First-principles data

With DFT (r2SCAN), we obtain for HfMn6Sn6 (P6/mmm) a mean Bader basin volume (Hf) of 17.4 Å³, a mean Bader basin volume (Mn) of 13.6 Å³ and a mean Bader basin volume (Sn) of 23.9 Å³.

Calculations on hexagonal LuNi5 intermetallic (P6/mmm, #191) with DFT (r2SCAN) yield a plasma frequency of 4.55 eV, a rms Fermi velocity of 3.78 ×10⁵ m/s, a resistivity times mean free path of 10.2 ×10⁻¹⁶ Ω m², a lowest plasma frequency of 4.40 eV, a highest plasma frequency of 4.84 eV and a resistivity times mean free path along best axis of 8.55 ×10⁻¹⁶ Ω m².

With r2SCAN+U, we obtain for orthorhombic silver nickel fluoride (AgNiF3) (Cmcm, #63) an electron mass (along b) of 0.46 m_e, an electron mass (along c) of 0.49 m_e and an electron mass (along a) of 0.52 m_e.

Calculations on monoclinic calcium europium zirconium oxide (Ca3EuZr4O12) (Pm, #6) with DFT (r2SCAN) yield an energy above hull of 3 meV/atom, a cohesive energy of 6.85 eV/atom and a density of 5.25 g/cm³.

With DFT (r2SCAN), we obtain for Y3Mg2RhIr2Zn (Amm2) a wavelength (dip in reflectance) of 400 nm and a reflectance (dip in reflectance) of 54 %.

With r2SCAN+rVV10, we obtain for orthorhombic mercury indium chloride (Hg2InCl) (Cmcm, #63) a calculated band gap with spin-orbit coupling of 0.00 eV.

With DFT (r2SCAN), we obtain for YAgO3 (Pbcm) an electron density of states mass of 7.7 m_e, an effective density of conduction states at 300 K of 5.4e+20 per cm³, a distance to the next conduction band of 0.00 eV, a hole mass of 2.8 m_e, a hole density of states mass of 4.5 m_e and an effective density of valence states at 300 K of 2.4e+20 per cm³.

With DFT (r2SCAN), we obtain for hexagonal Hf3CoNi2Al3 intermetallic (P-62m, #189) a field gradient Vzz (Hf) of 8.35 ×10²¹ V/m², a field gradient's asymmetry (Hf) of 0.49, a quadrupole coupling size (Hf) of 680 MHz, a highest NQR line (Hf) of 142 MHz, a field gradient Vzz (Co) of 2.00 ×10²¹ V/m² and a field gradient's asymmetry (Co) of 0.00.